Formula, System, Functional, Remark, Binding energy (positive if bound) relative to interstitial H 7.0 Å into the InP (Fermi level at the VBM of In0.5Ga0.5As) [eV], Binding energy (positive if bound) relative to interstitial H 7.0 Å into the InP (Fermi level at mid-gap of In0.5Ga0.5As) [eV], Binding energy (positive if bound) relative to interstitial H 7.0 Å into the InP (Fermi level at the CBM of In0.5Ga0.5As) [eV]
a P vacancy with added H near the interface of pseudomorphic In0.5Ga0.5As on InP(001), 2.3 Å into the InP from interface 1, HSE06 hybrid DFT, one site in one model; not checked against measurements, 0.68, 0.68, 1.17